DD-PBE0 on HSE06 geometries predicts that the vacancy–oxygen complex (V_{B}–O_{N}) in h-boron nitride (at the measured lattice, charge -1, spin 1/2, about C2v symmetry, nucleus: B with 3 N at 1.43 to 1.45 Å, 3.77 Å from the atom with the most spin, mean of 2 alike) has a ¹¹B isotropic HFCC of 1.83 MHz, an A_dip(¹¹B) (A∥ = A_iso + 2A_dip) of 0.53 MHz, a nuclear quadrupole coupling constant of ¹¹B of 3.72 MHz and a N↑ − N↓ in the atom's Voronoi cell of 0.002 electrons.